Simulation summary

Calculations on the reaction Ir(cod)(Cp)* → Ir(cod)* + (Cp)* on Ir(111) precovered with 1.2 (Cp) per nm² (1.61 nm² cell, cod: 1,5-cyclooctadiene) with r2SCAN+rVV10//rev-vdW-DF2 (remark: the same calculation in rev-vdW-DF2 missed its lab check on clean surfaces' barriers; any barrier to entering the layer is left out; DFT didn't follow the whole path) yield an energy of the transition state relative to the gas-phase reactant of -0.17 eV.

With r2SCAN+rVV10//rev-vdW-DF2, we obtain for *RhCl(CO)₂ → *Rh(CO)₂ + *Cl on CH₃*-precovered Rh(111), 6.0 CH₃* nm⁻² (simulation cell of 1.01 nm² in the surface plane) (remark: the same calculation in rev-vdW-DF2 missed its lab check on clean surfaces' barriers; the layer rearranges into a higher form than its reference, and a lower one may exist; the search may have missed a lower arrangement of the layer; any barrier to entering the layer is left out; the slab's lower magnetic state isn't used) an energy of the transition state relative to the gas-phase reactant of -2.96 eV.

With r2SCAN+rVV10//rev-vdW-DF2, we obtain for the reaction PtCl2(CO)2* → PtCl2(CO)* + CO* on Si-terminated PtSi(011) (axes b < a < c) precovered with 17.7 Pt per nm² (1.58 nm² cell) (remark: the same calculation in rev-vdW-DF2 missed its lab check on clean surfaces' barriers; the surface itself rearranges) an energy of the transition state relative to the gas-phase reactant of -2.97 eV.

With RPBE//rev-vdW-DF2, we obtain for the reaction CoCp2* → Co(cyclo[CCHCHCHCH])(Cp)* + H* on Co/Si-terminated CoSi(100) precovered with 10.2 H per nm² (simulation cell of 1.56 nm² in the surface plane) (remark: any barrier to entering the layer is left out) an energy of the transition state relative to the gas-phase reactant of 0.70 eV.

Calculations on *HCHO → *HCO + *H on CH₂CHCH₂*-precovered Mo(110), 2.7 CH₂CHCH₂* nm⁻² (simulation cell of 1.12 nm² in the surface plane) with RPBE//rev-vdW-DF2 (remark: any barrier to entering the layer is left out) yield an energy of the transition state relative to the gas-phase reactant of -0.81 eV.

Calculations on the surface reaction CH₃OH* → CH₃O* + H* on the (0001) face of ruthenium at an initial methylcyclopentadienyl (MeCp) coverage of 1.9 nm⁻² (simulation cell of 1.59 nm² in the surface plane) with RPBE//rev-vdW-DF2 (remark: any barrier to entering the layer is left out) yield an energy of the transition state relative to the gas-phase reactant of 0.74 eV.

With r2SCAN+rVV10//rev-vdW-DF2, we obtain for the reaction Ni(CH2CHCH2)(Cp)* → Ni(Cp)* + CH2CHCH2* on Ni/Si-terminated NiSi(111) precovered with 4.3 I per nm² (simulation cell of 1.16 nm² in the surface plane) (remark: the same calculation in rev-vdW-DF2 missed its lab check on clean surfaces' barriers; the layer rearranges into a higher form than its reference, and a lower one may exist; any barrier to entering the layer is left out) an energy of the transition state relative to the gas-phase reactant of 0.04 eV.

Calculations on the reaction H2* → 2 H* on Si-terminated C54-TiSi2(111) precovered with 10.3 Cl per nm² (simulation cell of 1.36 nm² in the surface plane) with r2SCAN+rVV10//rev-vdW-DF2 (remark: the same calculation in rev-vdW-DF2 missed its lab check on clean surfaces' barriers; the layer has a lower arrangement that the search missed; the barrier may be far too high, as the path may not begin at the reactant's lowest pose; the surface itself rearranges; counts from the reactant's rearranged layer; the top may be too high, as its layer is in a higher form than the reactant's; may include a further rebuilding of the surface) yield an energy of the transition state relative to the gas-phase reactant of 0.35 eV and an energy of the transition state less that on the clean surface, both relative to the gas of 0.25 eV.

With RPBE//rev-vdW-DF2, we obtain for the elementary step AlCl₃* → AlCl₂* + Cl* on the Al/Ni-terminated NiAl(110) surface precovered by 1.2 iPr-amd nm⁻² (1.64 nm² cell, iPr-amd: N,N'-diisopropylacetamidinate) (remark: the barrier may be too high, as the path starts above the reactants' lowest state) an energy of the transition state relative to the gas-phase reactant of 0.50 eV.

With optB88-vdW//rev-vdW-DF2, we obtain for Si₂H₆* → SiH₃SiH₂* + H* on the Ni-terminated δ-Ni₂Si(100) surface (b < a < c setting) with 5.7 Cl/nm² preadsorbed (simulation cell of 1.05 nm² in the surface plane) (remark: the same calculation in rev-vdW-DF2 missed its lab check on clean surfaces' barriers; the barrier may be too high, as the path starts above the reactants' lowest state; the saddle has no imaginary mode on a rigid slab) an energy of the transition state relative to the gas-phase reactant of -0.79 eV and an energy of the transition state less that on the clean surface, both relative to the gas of 1.88 eV.